Calculated properties

Q: What does optB86b-vdW give for RhPCl2 in P3m1?
A: The directionally averaged hole effective mass (harmonic mean) is 1.404 m_0.

Q: What does PBEsol give for Rb4Mg2IClBr6 in C2/m (remark: doubtful)?
A: The directionally averaged hole effective mass (harmonic mean) is 0.926 m_0.

Q: What does r²SCAN+SOC give for tetragonal AuGaSe2 in P42/m (remark: doubtful)?
A: The directionally averaged hole effective mass (harmonic mean) is 1.711 m_0.

Task: estimate the r2SCAN result for monoclinic Al3InPSb3 in Pm (remark: doubtful: the gap is so narrow that the bands may be inverted).
Answer: directionally averaged hole effective mass (harmonic mean) 0.199 m_0

Task: estimate the HSE06+D3(BJ) result for monoclinic At2BrCl5 in Cm (remark: doubtful: it relaxed to a cell whose proportions differ from the given one's by over 8%).
Answer: directionally averaged hole effective mass (harmonic mean) 1.138 m_0, shear modulus (VRH average) 4.05 GPa, polycrystalline Young's modulus (Hill) 10.94 GPa, highest Gamma-point phonon wavenumber of the calculated cell 330.9 cm⁻¹, AtCl3–AtBr3 mixing energy (Cmc21 endmembers as reference) 6.973 meV atom⁻¹ and Hill-averaged Poisson ratio 0.352

Q: What does r2SCAN give for monoclinic K2MgZrSe3S in Pm (remark: doubtful)?
A: The directionally averaged hole effective mass (harmonic mean) is 0.564 m_0.

Q: What does r2SCAN give for orthorhombic AgZn2GaSe4 in Fmm2?
A: The directionally averaged hole effective mass (harmonic mean) is 0.314 m_0.

Task: estimate the PBEsol result for hexagonal KHBr2 in P63/mmc.
Answer: directionally averaged hole effective mass (harmonic mean) 1.482 m_0, shear modulus (VRH average) 1.79 GPa, polycrystalline Young's modulus (Hill) 5.07 GPa, elastic tensor component C11 11.55 GPa and elastic tensor component C12 7.69 GPa

Q: What does PBEsol give for orthorhombic CaMg2CdTeSe3 in Immm?
A: The directionally averaged hole effective mass (harmonic mean) is 0.459 m_0, the shear modulus (VRH average) is 32.04 GPa, the polycrystalline Young's modulus (Hill) is 81.05 GPa, the highest Gamma-point phonon wavenumber of the calculated cell is 260.6 cm⁻¹, the Hill-averaged Poisson ratio is 0.265 and the polycrystalline P-wave velocity is 4.507 km/s.

Task: estimate the rVV10 result for orthorhombic antimony oxysulfide in Cmc21.
Answer: directionally averaged hole effective mass (harmonic mean) 0.419 m_0

Q: What does PBEsol give for triclinic CdMg3ZnO5 in P1 (remark: doubtful)?
A: The directionally averaged hole effective mass (harmonic mean) is 1.076 m_0.

Task: estimate the GLLB-SC result for monoclinic Ga6P5Sb in Cm.
Answer: directionally averaged hole effective mass (harmonic mean) 0.214 m_0

Q: What does r²SCAN+D4 give for monoclinic aluminum arsenate in P21 (remark: doubtful)?
A: The directionally averaged hole effective mass (harmonic mean) is 3.653 m_0.

Task: estimate the r2SCAN result for monoclinic sodium azide in C2/m.
Answer: directionally averaged hole effective mass (harmonic mean) 2.231 m_0

Q: What does r2SCAN give for tetragonal CaCu2GeS4 in I-42m?
A: The directionally averaged hole effective mass (harmonic mean) is 0.895 m_0.

Q: What does HSEsol give for monoclinic cadmium metastannate in P21/m (remark: doubtful)?
A: The directionally averaged hole effective mass (harmonic mean) is 1.138 m_0.

Task: estimate the PBEsol result for trigonal Mn2SnF6 in P-31m (remark: doubtful: two programs disagree under PBEsol).
Answer: directionally averaged hole effective mass (harmonic mean) 3.180 m_0

Q: What does r2SCAN give for monoclinic Ca2ZnCdAsP in Pm?
A: The directionally averaged hole effective mass (harmonic mean) is 0.726 m_0 and the Ca2ZnCdP2–Ca2ZnCdAs2 mixing energy (P2/m endmembers as reference) is 3.101 meV atom⁻¹.

Task: estimate the PBEsol result for orthorhombic Rb2MgHF3 in Immm.
Answer: directionally averaged hole effective mass (harmonic mean) 2.126 m_0, shear modulus (VRH average) 20.61 GPa, polycrystalline Young's modulus (Hill) 52.33 GPa, Hill-averaged Poisson ratio 0.270 and polycrystalline P-wave velocity 4.193 km/s

Q: What does r2SCAN give for cubic Ni4SnSiO8 in F-43m (remark: doubtful)?
A: The directionally averaged hole effective mass (harmonic mean) is 1.747 m_0.

Task: estimate the optPBE-vdW result for monoclinic InGa2Al2Sb5 in Cm.
Answer: directionally averaged hole effective mass (harmonic mean) 0.073 m_0

Task: estimate the r²SCAN+D3(BJ) result for monoclinic LaYO4 in Cm.
Answer: directionally averaged hole effective mass (harmonic mean) 1.634 m_0

Q: What does r2SCAN give for tetragonal Cd2ZrO4 in P4322 (remark: doubtful)?
A: The directionally averaged hole effective mass (harmonic mean) is 1.666 m_0.

Q: What does HSE06 give for monoclinic La3YO6 in Cm (remark: doubtful)?
A: The directionally averaged hole effective mass (harmonic mean) is 2.072 m_0.